Simulation summary

formula	symmetry	system	functional	computed direct gap Eg,dir [eV]
MgZnMo2N4	P-3m1	uniaxial strain ε = -3.6% along [0001]	vdW-DF-C09	1.879